Calculated properties

UFe8Al4 [C2/m] by rMS-RPBEl (remark: doubtful) → density of states within about 0.4 eV of the Fermi level 0.902 states/eV per atom, spin polarisation near the Fermi level -29.47 %, largest spin moment on one atom 2.060 μB
MgScZnIn [F-43m] by LDA → calculated band gap 0.0 eV
trigonal Bi2FeZr6 [No. 157], neutral Zr-on-Bi antisite, periodic cell with 27 atoms by GGA-PBEsol → density of states within about 0.4 eV of the Fermi level 1.039 states/eV per atom
21R-SiC [R3m], S substituting for C (site 6 of 7), 4.76% S by r²SCAN → lattice constant a 3.103 Å, lattice constant c 53.32 Å, mean distance from the doped site to its 4 nearest neighbours 2.229 Å, change in volume per atom 2.347 %
epsilon-MoO3, P incorporated on the Mo sublattice, 1 of 8 replaced by r²SCAN (remark: doubtful: it includes the strain energy of another functional's geometry) → substitution energy 3.0 eV
tetragonal GaIr2Sr2Ge [No. 99] by PET-OMat-S (machine-learned potential) → volume 24 Å³ per atom
tetragonal TiNa2GeO5 [No. 129], In incorporated on the Ge sublattice, 1 of 4 replaced by GGA-PBEsol → net spin moment of the cell 0.972 μB, largest spin moment on one atom 0.082 μB
tetragonal PtLaGe3 [No. 107], (100) facet, d_slab = 4.5 Å by r²SCAN → mean distance to the nearest neighbour 2.645 Å, distance between the film's outermost nuclei 2.918 Å, shortest distance between two atoms 2.481 Å
HfTi2VN4 [P4mm] by r2SCAN+D3(BJ)-ATM → density of states within about 0.4 eV of the Fermi level 0.526 states/eV per atom
willemite-II Si3N4 [I-43d], neutral N vacancy, 28-atom cell, N-rich by PET-OMat-S (machine-learned potential) → formation energy 4.5 eV
cubic Pb2SiGeO6 [No. 225] by r²SCAN → electron effective mass 0.25 electron masses
TiMo5Pt2 [P-4m2], W substituting for Ti, 1 in 4 by r²SCAN → density of states within about 0.4 eV of the Fermi level 0.977 states/eV per atom
orthorhombic Sn3GaMg4Ba2 [No. 21], Zn incorporated on the Mg sublattice (site 2 of 3), 1 of 12 replaced by GAM (remark: doubtful: it includes the strain energy of another functional's geometry) → substitution energy 0.2 eV
LaIrIn4 [Pmma], (001) surface, 7.4 Å film by vdW-DF-C09 (remark: doubtful: it includes the strain energy of another functional's geometry) → surface energy 1.2 J/m²
orthorhombic Cu5Pt5Y2 [No. 47], neutral Pt monovacancy (next to 4 Cu, 5 Pt and 3 Y), 24-atom cell, μi = μi(pure element) by HSE (remark: doubtful: it includes the strain energy of another functional's geometry) → formation energy 1.7 eV
hexagonal In2La6Sb [No. 189], (10-10) facet, d_slab = 7.5 Å by GGA-PBEsol → surface energy 1.0 J/m²